Calculated properties

Y6Ni8Zn15 (Fm-3m) by r2SCAN meta-GGA → ΔH_f -0.37 eV per atom
orthorhombic K₂CoO₂ (Pnma, orthorhombic) by r²SCAN+rVV10 → ΔH_f -1.30 eV per atom
SmMg3Rh2Ag2 (P4/mmm) by r2SCAN meta-GGA → ΔH_f -0.41 eV per atom
NH4SiCl3 (R3c) by r²SCAN+D4 → ΔH_f -0.73 eV per atom
rhombohedral YPt₄Al₄ (R3̄m, rhombohedral) by r2SCAN meta-GGA → ΔH_f -1.09 eV per atom
CaMnS2 (R-3m) by r2SCAN meta-GGA → ΔH_f -1.72 eV per atom
B-V2O5 (C2/c) by r²SCAN+U → ΔH_f -2.25 eV per atom [lab value: V2O5 (orthorhombic, Pmmn): formation enthalpy -2.296 eV/atom (298 K)]
tetragonal Ce₂CrReN₆ (I4mm, tetragonal) by r2SCAN meta-GGA → ΔH_f -0.89 eV per atom
RbTiCl3 (P-6m2) by DFT (PBE) → ΔH_f -1.72 eV per atom [lab value: RbTiCl3 (phase not stated): formation enthalpy -246.6 kcal/mol]
monoclinic Mg₂Nb₃F₁₅ (P2/m, monoclinic) by r2SCAN meta-GGA → ΔH_f -3.31 eV per atom
tetragonal MnFeVO₆ (P4̄2₁m, tetragonal) by r²SCAN+U → ΔH_f -1.93 eV per atom
rhombohedral bismuth selenide (R3̄m, rhombohedral) by DFT (PBE) → ΔH_f -0.39 eV per atom [lab value: formation enthalpy -33.45 kcal/mol, or -0.2901 eV/atom (298 K, thermochemical measurement)]
cubic Rh₂ZnSi (Fm3̄m, cubic) by r2SCAN meta-GGA → ΔH_f -0.70 eV per atom
Tl3SrBr5 (P212121) by r²SCAN+rVV10 → ΔH_f -1.45 eV per atom
tetragonal TlCu₂S₂ (I4/mmm, tetragonal) by r2SCAN meta-GGA → ΔH_f -0.35 eV per atom
trigonal Ag₂PdF₆ (P3̄m1, trigonal) by r²SCAN+rVV10 → ΔH_f -1.43 eV per atom
CsPH2 (Amm2) by r2SCAN meta-GGA → ΔH_f -0.38 eV per atom
trigonal cesium hexafluoroantimonate (P3m1, trigonal) by PBE0 → ΔH_f -2.68 eV per atom
hexagonal NbI₃Br₂ (P6₃/mmc, hexagonal) by optB86b-vdW → ΔH_f -0.53 eV per atom
monoclinic Lu₂ZrO₅ (C2/m, monoclinic) by r2SCAN meta-GGA → ΔH_f -3.67 eV per atom
Rb2CuHgCl6 (C2/c) by r²SCAN+rVV10 → ΔH_f -1.42 eV per atom
tetragonal Cs₂HgPdCl₆ (P4/mmm, tetragonal) by r²SCAN+rVV10 → ΔH_f -1.46 eV per atom
YRh3Tl2 (C2/m) by r2SCAN meta-GGA → ΔH_f -0.38 eV per atom
hexagonal Cd₂Zn₂TlAs₃ (P6₃/mmc, hexagonal) by r²SCAN+rVV10 → ΔH_f -0.15 eV per atom